Computed values

Q: What does WC give for Ti3Nb2Zn (Cmmm)?
A: The density of states within about 0.2 eV of the Fermi level is 1.333 states/eV per atom.